[PET-MAD-S 1.6 (machine-learned potential)] Hf6GaSb2 [P-62m]: C44 = 63.50 GPa, Voigt-Reuss-Hill Poisson ratio ν_VRH = 0.301, polycrystalline P-wave velocity = 3.913 km s⁻¹, polycrystalline shear wave velocity = 2.088 km s⁻¹, Debye temperature ΘD from the average sound velocity = 251.4 K
[PET-OMAD-S+D3(BJ) (machine-learned potential)] K5LiSb2 [R-3m]: C44 = 3.12 GPa, Voigt-Reuss-Hill Poisson ratio ν_VRH = 0.302
[SevenNet-l3i5 (machine-learned potential)] Pt2InS3 [P-3m1]: C44 = 13.97 GPa, Voigt-Reuss-Hill Poisson ratio ν_VRH = 0.324
[PET-OMat-S (machine-learned potential)] Hg4N2ICl [P63/mmc]: C44 = 12.01 GPa, ω_max(Γ) of the simulation cell = 654.1 cm^-1, mixing energy relative to Hg2NCl and Hg2NI in the P63/mmc structure = -2.131 meV atom⁻¹, Voigt-Reuss-Hill Poisson ratio ν_VRH = 0.350, polycrystalline P-wave velocity = 3.052 km s⁻¹, polycrystalline shear wave velocity = 1.468 km s⁻¹
[PET-OMat-S (machine-learned potential)] BaMnFeAs2 [I-4m2] (remark: doubtful: it relaxed to a cell whose proportions differ from the given one's by over 8%): C44 = 39.51 GPa, Voigt-Reuss-Hill Poisson ratio ν_VRH = 0.204, polycrystalline P-wave velocity = 3.981 km s⁻¹, polycrystalline shear wave velocity = 2.428 km s⁻¹, Debye temperature ΘD from the average sound velocity = 289.9 K
[PET-OMat-S (machine-learned potential)] Pb4SnSSe4 [I4/m]: C44 = 13.38 GPa, Voigt-Reuss-Hill Poisson ratio ν_VRH = 0.286, polycrystalline P-wave velocity = 3.229 km s⁻¹, polycrystalline shear wave velocity = 1.768 km s⁻¹, Debye temperature ΘD from the average sound velocity = 190.9 K
[HISS] Ag2PbMnCl6 [R-3]: C44 = 10.49 GPa, largest single-site spin moment (m_max) = 4.664 Bohr magnetons, Voigt-Reuss-Hill Poisson ratio ν_VRH = 0.373, polycrystalline P-wave velocity = 3.286 km s⁻¹, polycrystalline shear wave velocity = 1.480 km s⁻¹, Debye temperature ΘD from the average sound velocity = 166.8 K
[PET-OMat-S (machine-learned potential)] LaSc5Rh4 [P4/mmm]: C44 = 42.25 GPa, Voigt-Reuss-Hill Poisson ratio ν_VRH = 0.275, polycrystalline P-wave velocity = 4.537 km s⁻¹, polycrystalline shear wave velocity = 2.529 km s⁻¹, Debye temperature ΘD from the average sound velocity = 312.1 K